| formula | case | theory | remark | shift of the conduction band minimum on doping, referenced to the host atomic cores [eV] | fraction of spectral weight preserved at the conduction band edge [%] | Te character of the CBM [%] |
|---|---|---|---|---|---|---|
| 4H-SiC (P63mc) with Te on 1.56% of the C sites (7.6×10²⁰ cm⁻³) | periodic array of neutral dopants, site beside 4 Si (hexagonal), at the undoped r2SCAN lattice, site symmetry m, no spin-orbit coupling | HSE06 on r2SCAN geometries | not checked against measurements; another form is close in energy, and other methods may prefer it | -0.048 | 74 | 2.5 |